Simulation summary

Within HSE06 on r2SCAN geometries, Fe_B at the As core of the 30° Shockley partial dislocation in BAs (boron arsenide) in F-43m (Burgers vector 1/6⟨112⟩, line along ⟨110⟩, glide plane (111), core structure: glide set, with its core atoms paired along the line, one defect per 13.5 Å of line) (remark: not checked against measurements) is found to have a most stable charge state (at the core, Fermi level at mid-gap) of -2 e, a most stable charge state (in the bulk, Fermi level at mid-gap) of -1 e and a transition level above the bulk valence band (0/-1, in the bulk) of 0.58 eV. Within RPBE on r2SCAN geometries, Ir migration by the vacancy mechanism in CoSi2 in Fm-3m (on Co's site, paired with a vacancy of Co) (remark: the same calculation in r2SCAN missed its lab check; an upper bound) is found to have an activation energy of diffusion at a fixed vacancy concentration of 2.19 eV.